Crystal & Space group & System & Theory & Remark & DOS within ~0.4 eV of E$_F$ [states/eV per atom] \\
\hline
HfTaC$_2$ & P4/mmm & substitutional N on the C site ($\mathrm{N_{C}}$) (next to 2 Hf and 4 Ta), dopant: N, 6.25% & rev-vdW-DF2 & - & 0.244 \\
IrTe2 & P-3m1 & Bi substituting for Te, 1 in 18 & PBE+D3(BJ) & - & 0.443 \\
TaWSe4 & P-6m2 & under +0.5% of biaxial strain in the (0001) plane & r2SCAN+rVV10 & - & 0.338 \\
Th$_3$Al$_2$ & P4/mbm & - & AM05 & doubtful: the cell's symmetry or starting geometry may have kept it from a lower structure & 1.127 \\
In$_2$PSb & P3m1 & neutral P-on-In antisite defect ($\mathrm{P_{In}}$) (next to 1 P and 3 Sb), 36 atoms/cell & LDA & - & 0.150 \\
Hf$_3$ZrTi$_2$N$_6$ & P$\bar{1}$ & neutral N vacancy ($\mathrm{V_{N}}$) (next to 3 Hf, 1 Ti and 2 Zr), 24 atoms/cell & BLYP & - & 0.390 \\
delta-TiH2 & Fm-3m & F substituting for H, 1 in 16 & PBE & - & 0.535 \\
Hf$_3$Zr$_3$C$_2$N$_2$ & P1 & - & LDA & - & 0.508 \\
HfTaNb$_4$N$_6$ & Pm & substitutional O on the N site ($\mathrm{O_{N}}$) (next to 1 Hf, 3 Nb and 2 Ta), 1 out of 12 & PBEsol & - & 0.253 \\
CsCl-type MgSc & - & - & LDA & - & 1.157 \\
TiS & P-6m2 & Hf substituting for Ti, 1 in 18 & vdW-DF-cx & - & 0.330 \\
Ti5Si3 & P63/mcm & Ge substituting for Si, 16.7% Ge & RPBE & - & 0.685 \\
B20 NiSi & P213 & neutral Si vacancy, 32-atom cell & PBE & - & 0.364 \\
Ti4HgPbC2 & P-6m2 & Ga substituting for Pb, 1 in 4 & r2SCAN & - & 0.440 \\
WGe2SiO8 & Immm & neutral W-on-Ge antisite, 24-atom cell & PBEsol & - & 0.299 \\
Sr$_3$CrN$_3$ & P6$_3$/m & - & PW91 & - & 0.261 \\